DFT results

When ordered CsBr₀.₇₅I₀.₂₅ (Cmmm, No. 65) is calculated with GGA-PBEsol, the average volume per atom is 49 Å³ per atom. We ran r²SCAN on CrB-type YSi (Cmcm) (+1.6% uniaxial strain along [100]) and found that its average volume per atom is 22 Å³ per atom. When ScTaN2O (Ima2) is calculated with GGA-PBEsol (remark: doubtful), the relative permittivity ε_r (electronic contribution, averaged over directions) is 10.87 and the static refractive index n(0) averaged over directions is 3.296. When MgSe (zinc blende, F-43m) at ambient pressure is measured, the band gap is 4.05 eV (300 K). We ran HSE06 on zinc blende MgSe (under an applied pressure of 1 GPa) and found that its calculated bandgap is 3.7 eV. When FrRb2TaO4 (I-42m) (-2% biaxial strain in the (001) plane) is calculated with r²SCAN+D3(BJ)-ATM, the average volume per atom is 23 Å³ per atom. When HfTi₂N₂ (Immm, No. 71) (under an applied pressure of 5 GPa) is calculated with vdW-DF3-opt2, the N(E) within ~0.2 eV of E_F is 0.400 states/eV per atom. When TaCo₃ (Fmmm, No. 69) is calculated with GGA-PBEsol (remark: doubtful: it relaxed to a cell whose proportions differ from the given one's by over 8%), the N(E) within ~0.4 eV of E_F is 1.209 states/eV per atom, the electron spin polarization in an energy window around E_F is -28.43 % and the largest on-site spin moment is 0.907 Bohr magnetons. We ran HSE06 on ScBi₂SbS₆ (P1, No. 1) (uniaxial ε_[001] = +2.4%, ε_⊥ = 0) and found that its calculated bandgap is 2.4 eV.